{"compound": "rutile SnO2", "space_group": "P42/mnm", "system": "Sb on Sn's site next to a vacancy of Sn, charge -2, spin 1/2, about C1 symmetry, nucleus: Sb with 6 O at 1.88 to 2.07 Å, part of the defect, 5.11 Å from the atom with the most spin", "method": "PBEsol on HSE06 geometries", "remark": "not fully relaxed; the sign means little, as η is near 1", "quadrupole coupling eQVzz/h of ¹²¹Sb [MHz]": -118}
{"compound": "Si", "system": "substitutional Sb impurity neighboring a substitutional Pt impurity, charge 0, spin 1/2, about Cs symmetry, nucleus: Sb with 3 Si at 2.52 to 2.53 Å and 1 Pt at 2.55 Å, part of the defect, 2.55 Å from the atom with the most spin", "method": "r2SCAN on HSE06 geometries", "quadrupole coupling eQVzz/h of ¹²¹Sb [MHz]": 308, "net spin on the atom (in its Voronoi cell) [electrons]": 0.010}